HSE06 run on monoclinic Pb3Te2Br2 (C2/m) finished: calculated energy gap = 1.6 eV
r²SCAN run on monoclinic La2AgSb2O (C2/m) finished: DOS near E_F (about ±0.4 eV) = 0.139 states/eV per atom
CAM-B3LYP run on monoclinic ordered Zn0.5Cd0.5Se2 (P21/c) finished: calculated lowest direct bandgap = 4.630 eV
PET-OMAD-S (machine-learned potential) run on orthorhombic K4Au2PBi (Amm2) finished: ΔH_f = -0.4 eV per atom